Simulation summary

With DFT-r2SCAN, we obtain for Ge segregant at the Ti-terminated Mo(110)/TiN(111) coincidence interface (one solute atom per 0.98 nm², matched at 14:13 surface cells, rotated by 0.8°, TiN strained by 0.2% and -2.7%) (remark: not checked against measurements; an idealized interface, with no sites tried inside the TiN) a ΔE_seg^s, bulk Mo substitutional site → TiN fracture surface (negative if segregation is favored) of -0.89 eV.
Calculations on bcc Mo Σ5 (001) twist grain boundary containing Pd (one solute atom per 0.99 nm²) with DFT-r2SCAN (remark: not checked against measurements) yield an E_seg^FS (substitutional site in bulk Mo → as-cleaved surface site, negative = bound) of -2.10 eV.